First-principles data

When Hg3Zn3S5Se in P3m1 is calculated with PBEsol, the heat of formation is -0.44 eV/atom.
We ran LDA (VWN) on RuCoAl2 in P4/mmm and found that its calculated energy band gap is 0.00 eV.